{"compound": "ZrTi3Pt4Si4", "space_group": "No. 6", "system": "neutral Ti vacancy (site 2 of 3), 24-atom supercell, referenced to the pure elements", "method": "rMS-RPBEl", "remark": "doubtful: it includes the strain energy of another functional's geometry", "defect formation enthalpy ΔHf [eV]": 3.31}
{"compound": "Zr3AlN", "system": "(110) slab, ≈10 Å thick, Al → In substitution at the outermost Al sites", "method": "LDA", "work function φ [eV]": 3.04}